First-principles data

LuSeO3F (P2_1/m, monoclinic), O self-interstitial (O_i), in the growth environment that most promotes this defect; r2SCAN with HSE06 band edges; formation energy with Fermi level in mid gap 1.33 eV
LiNb10O18 (P21/c), (011) surface, ending in NbO4 over Nb; r2SCAN; work function 4.04 eV
alpha-silver gallium oxide (R-3m, rhombohedral), Ag self-interstitial (Ag_i), in equilibrium with the competing phases the host would decompose into; r2SCAN with HSE06 band edges; formation energy with Fermi level at valence band top (charge +1) 2.26 eV; formation energy with Fermi level at valence band top (charge 0) 4.24 eV
Ni3CoSi4 (Pm, monoclinic), (0 1 1) facet, 2 Si termination above 2 Ni and, on the other side, 2 Si termination above CoNi; r2SCAN; mean surface energy 1.84 J/m²; mean tensile surface stress averaged over directions -0.8 N/m